{"compound": "interstitial H near the interface of amorphous HfO2 on amorphous Al2O3", "system": "1.1 Å into the amorphous Al2O3 from interface 1, bonded to 1 O at charge +1, bonded to 1 Al + 1 Hf at charge -1", "method": "TASK", "remark": "one site in one model; its depth differs with its charge; the same calculation in HSE06 missed its lab check", "Fermi level above the amorphous HfO₂ VBM at which charge states +1 and -1 have equal formation energy [eV]": 3.15}